DFT results

Crystal & Symmetry & Method & Volume [Å³ per atom] \\
\hline
CaRhAs & P2$_1$3 & PBE & 21.9 \\
Ra$_2$Ag$_2$Pb & Immm & r2SCAN+rVV10 & 33.2 \\